Simulation summary

Crystal, Case, Theory, Remark, Result
an intermediate of the gas-phase ligand exchange RhCl(CO)2 + SiH(CH3)3 → RhH(CO)2 + SiCl(CH3)3, "singlet, whose only reacting bonds are the old Rh-Cl and the new Rh-H", ωB97X-D3(BJ), -, Rh–Cl distance (bond broken in the reaction) 2.34 angstrom; MBO(Rh–Cl) for the bond broken during the reaction 0.91; Si–H distance (bond broken in the reaction) 2.10 angstrom; MBO(Si–H) for the bond broken during the reaction 0.16; Rh–H distance (bond formed in the reaction) 1.57 angstrom; Mayer bond order (MBO) of the Rh–H bond created during the reaction 0.77
the transition state of the gas-phase silylation RhCl(PF3)2 + Si2H6 → Rh(SiH3)(PF3)2 + SiH3Cl, "singlet path, step 1 of 2", ωB97X-D3(BJ), -, Rh–Cl distance (bond broken in the reaction) 2.34 angstrom; MBO(Rh–Cl) for the bond broken during the reaction 0.79; d(Si–Si) of the breaking bond 2.43 angstrom; Mayer bond order of the breaking Si–Si bond 0.70; Rh–Si distance (bond formed in the reaction) 2.59 angstrom; Mayer bond order (MBO) of the Rh–Si bond created during the reaction 0.44
encounter complex in the gas-phase silyl-transfer reaction between RhCl(CO)₂ and Si₂H₆ yielding Rh(SiH₃)(CO)₂ and SiH₃Cl, spin singlet, ωB97X-D3(BJ), -, Rh–Cl distance (bond broken in the reaction) 2.31 angstrom; MBO(Rh–Cl) for the bond broken during the reaction 0.79; d(Si–Si) of the breaking bond 2.33 angstrom; Mayer bond order of the breaking Si–Si bond 0.90; Rh–Si distance (bond formed in the reaction) 2.50 angstrom; Mayer bond order (MBO) of the Rh–Si bond created during the reaction 0.44
RhCl₃ + CH₃OH → Rh(CH₃O)Cl₂ + HCl (gas-phase protonolysis), -, ωB97X-D3(BJ), a ground state's spin is unsure, internuclear separation of the reacting Rh–Cl bond in the first reactant 2.16 angstrom; BO_Mayer(Rh–Cl) of the reacting bond in reactant 1 1.09; Hirshfeld charge of Rh in the first reactant 0.47 e
intermediate in the gas-phase formation of RhH(CO)₂ and BH₂Cl from RhCl(CO)₂ and BH₃ via ligand exchange, "singlet state, old and new bonds both present", ωB97X-D3(BJ), -, Rh–Cl distance (bond broken in the reaction) 2.34 angstrom; MBO(Rh–Cl) for the bond broken during the reaction 0.47; B–H distance (bond broken in the reaction) 1.35 angstrom; MBO(B–H) for the bond broken during the reaction 0.53; Rh–H distance (bond formed in the reaction) 1.72 angstrom; Mayer bond order (MBO) of the Rh–H bond created during the reaction 0.38
intermediate in the gas-phase reaction RhCl(CO)₂ + Si₂H₆ → Rh(SiH₃)(CO)₂ + SiH₃Cl, "singlet, whose only reacting bonds are the old Rh-Cl and the new Rh-Si, off the path", ωB97X-D3(BJ), -, Rh–Cl distance (bond broken in the reaction) 2.33 angstrom; MBO(Rh–Cl) for the bond broken during the reaction 0.93; d(Si–Si) of the breaking bond 2.83 angstrom; Mayer bond order of the breaking Si–Si bond 0.17; Rh–Si distance (bond formed in the reaction) 2.33 angstrom; Mayer bond order (MBO) of the Rh–Si bond created during the reaction 0.90
saddle point for the gas-phase RhCl(PF₃)₂ + Zn(C₂H₅)₂ → Rh(C₂H₅)(PF₃)₂ + Zn(C₂H₅)Cl ligand-exchange reaction, on the S = 0 spin surface, ωB97X-D3(BJ), -, interatomic distance R(Rh-Cl) of the cleaving bond 2.35 angstrom; Rh–Cl Mayer BO (bond being broken) 0.66; interatomic distance R(Zn-C) of the cleaving bond 1.98 angstrom; Zn–C Mayer BO (bond being broken) 0.94; interatomic distance R(Rh-C) of the incipient bond 3.39 angstrom; Mayer bond order of the incipient Rh···C bond 0.00
the gas-phase insertion RhCl3 + SiCl2 → Rh(SiCl3)Cl2, -, ωB97X-D3(BJ), a ground state's spin is unsure, internuclear separation of the reacting Rh–Cl bond in the first reactant 2.16 angstrom; BO_Mayer(Rh–Cl) of the reacting bond in reactant 1 1.09; Hirshfeld charge of Rh in the first reactant 0.47 e